First-principles data

BaMnGe in P4/nmm, at 2 GPa by r2SCAN meta-GGA (remark: doubtful: it relaxed to a cell whose proportions differ from the given one's by over 8%) -> total magnetic moment per atom 1.32 μB/atom
Zr₂VIn₃ in R3̄m by PBEsol+DMFT -> maximum PM-phase persistent d-shell moment 1.713 Bohr magnetons, largest instantaneous d-shell magnetic moment 2.530 Bohr magnetons, ratio of the quasiparticle effective mass to the band mass 2.548
Co2Al2Si in P-3m1 by DFT (PBEsol) -> bulk modulus B 173 GPa
BaSrAsI in R3m, -1.6% biaxial strain in the (11-20) plane by MACE-MPA-0 (machine-learned potential) -> V/N 38.6 Å3/atom
RbHS in Cmcm, at 4.5 GPa by r2SCAN meta-GGA (remark: without LO-TO splitting) -> top zone-centre optical mode 2702 cm⁻¹
PdNiAuIn in Pmmm by SevenNet-0 (machine-learned potential) (remark: doubtful: it relaxed to a cell whose proportions differ from the given one's by over 8%) -> V/N 16.1 Å3/atom
VMoSi4 in C2/m by r2SCAN meta-GGA -> E_form -0.43 eV per atom
Cd₂InPN₄ in Pmn2₁ by r2SCAN meta-GGA -> E_form -0.21 eV per atom
NiAuPb₂ in P3̄m1, -3.6% biaxial strain in the (10-10) plane by PET-MAD-S 1.6 (machine-learned potential) -> V/N 21.2 Å3/atom
Ba₃SrTaNbO₉ in P3m1 by WC (remark: doubtful: it includes the strain energy of another functional's geometry) -> E_form -3.02 eV per atom
WTiSi3C5 in P3m1, -0.8% uniaxial strain along [11-20] by DFT (PBEsol) -> V/N 11.3 Å3/atom
Nb₄W₅ in P3̄m1 by DFT (PBEsol) -> wavenumber of the lowest-lying optical phonon at the Brillouin zone centre (negative if imaginary) 109.8 cm⁻¹